Simulation summary

Calculations on huntite-type YAl3B4O12 with r²SCAN, of the electrons alone, at long wavelengths yield a refractive index of 1.755 and an optical anisotropy Δn of 0.074. In experiments on it, the refractive index is 1.6869 (at 1064 nm, along c) and the size of the birefringence is 0.068 (single crystal, at 1064 nm).